DFT results

ordered Mg0.2Zn0.8S0.6Se0.4 [Imm2, no. 44] was studied in DFT-PBEsol, where its B_0 equals 68 GPa. Within r2SCAN+rVV10, CaH2Se2 [P-3m1, no. 164] (at the lattice parameters of CaH2S2) is found to have a B_0 of 37 GPa. Within CHGNet 0.3.0 (machine-learned potential), H8Mn3P2O12 [P21/c] (remark: not the ground state) is found to have a B_0 of 47 GPa. Within DFT-PBEsol, MgCrMn2B4 [Pmmm, no. 47] is found to have a B_0 of 197 GPa.